Compound & System & Method & Remark & Minimum bond distance r_min(Pt–Pt) [Å] & Length of the longest platinum–platinum bond [Å] & Length of the Pt-O bond to the adsorbed species [Å] \\
\hline
clean Pt(111) surface & surface Pt atom (bonded to 9 Pt, and to O of the adsorbate; level with the adsorbate-free surface's top heavy atom; one of 2 alike) beside the adsorbed product of the step OMe* → H2C=O* + H* (earlier: OMe is adsorbed alone), surface coverage 0.94 nm⁻² & r²SCAN+rVV10 & the program warned about the relaxation's electronic state; the product may have lower forms & 2.69 & 2.91 & 2.18 \\